Simulation summary

Within r2SCAN+rVV10, EtOH adsorbed on fluorinated monoclinic ZrO2(001), with 7.5 bridging F per nm² (molecular adsorption, coverage 0.93 nm⁻²) is found to have a shortest bond from adsorbate O to surface Zr of 2.27 Å, a shortest hydrogen bond (O-H···O, from the adsorbate's H to the acceptor) of 1.97 Å, a largest change in C-O bond length on adsorption of 0.027 Å, a largest change in O-H bond length on adsorption of 0.020 Å and a largest change in C-H bond length on adsorption of -0.010 Å.
Within RPBE, MeOH adsorbed on bare ZrN(100) (coverage 0.73 per nm², intact) (remark: the program warned about an electronic state) is found to have a shortest bond from adsorbate O to surface Zr of 2.54 Å.